* OsCrKO$_{6}$ in P312: MACE-MPA-0 (machine-learned potential) (remark: not the ground state) minimum optical phonon frequency ω$_{min}$ at the Γ point (imaginary modes negative) 87.25 1/cm
* Ba8ZnGa2 in C2/m: r2SCAN meta-GGA minimum optical phonon frequency ω$_{min}$ at the Γ point (imaginary modes negative) 29.42 1/cm
* Cr$_{2}$Sc$_{2}$CSi$_{2}$ in C2/m: GGA-PBEsol minimum optical phonon frequency ω$_{min}$ at the Γ point (imaginary modes negative) 190.1 1/cm
* AlCu$_{2}$Hf in P6$_{3}$/mmc: GGA-PBEsol minimum optical phonon frequency ω$_{min}$ at the Γ point (imaginary modes negative) 99.99 1/cm
* Al$_{2}$NiSr in R$\bar{3}$m: MACE-MPA-0 (machine-learned potential) minimum optical phonon frequency ω$_{min}$ at the Γ point (imaginary modes negative) 89.33 1/cm
* Sn$_{2}$SiGe$_{3}$ in I$\bar{4}$m2: GGA-PBEsol minimum optical phonon frequency ω$_{min}$ at the Γ point (imaginary modes negative) 49.09 1/cm
* Ni$_{3}$PtFe$_{4}$ in R3m: GGA-PBEsol minimum optical phonon frequency ω$_{min}$ at the Γ point (imaginary modes negative) -47.61 1/cm
* Pd$_{5}$Pt in P$\bar{6}$m2: GGA-PBEsol minimum optical phonon frequency ω$_{min}$ at the Γ point (imaginary modes negative) 31.39 1/cm
* Ba$_{2}$N$_{2}$F in C2/c: PET-MAD-S 1.6 (machine-learned potential) minimum optical phonon frequency ω$_{min}$ at the Γ point (imaginary modes negative) 64.30 1/cm
* Pt$_{2}$IrY$_{3}$Mg$_{3}$ in P$\bar{6}$2m: GGA-PBEsol minimum optical phonon frequency ω$_{min}$ at the Γ point (imaginary modes negative) 76.60 1/cm
* Zr$_{3}$HfN$_{2}$ in Amm2: MACE-MPA-0 (machine-learned potential) minimum optical phonon frequency ω$_{min}$ at the Γ point (imaginary modes negative) 31.40 1/cm
* NiScMg in P$\bar{6}$2m: GGA-PBEsol minimum optical phonon frequency ω$_{min}$ at the Γ point (imaginary modes negative) 100.2 1/cm